{"formula": "VSi2", "sg": "P6222", "case": "migration of the Br interstitial, Br on the Si site with that atom kicked out in the ground state, at the highest saddle point for 3D diffusion, where Br has 2 V and 6 Si neighbors and host Si is off-lattice", "xc": "r²SCAN", "vibrational quantum of Br for the lower of two modes orthogonal to the reaction coordinate (rigid host) [meV]": 30, "higher vibrational energy ħω of Br perpendicular to the migration path (host atoms fixed) [meV]": 39}